First-principles data

Fe2Ga (Pnma) / DFT-r2SCAN / density 8.08 g/cm³ / energy above competing phases 26 meV/atom / cohesive energy 4.15 eV/atom / states at Fermi level 0.41 per eV per atom
AgAlS2 (P3m1) / DFT-r2SCAN / density 4.50 g/cm³ / energy above competing phases 74 meV/atom / cohesive energy 3.93 eV/atom [experimental value: AgAlS2 (chalcopyrite, I-42d): density 3.94 g/cm³]
Cr₅O₁₂ (Pbcn) / r²SCAN+U / density 3.71 g/cm³ / energy above competing phases 15 meV/atom
ZnMg₂S₃ (Cc) / r²SCAN+rVV10 / density 2.72 g/cm³ / energy above competing phases 48 meV/atom / cohesive energy 3.82 eV/atom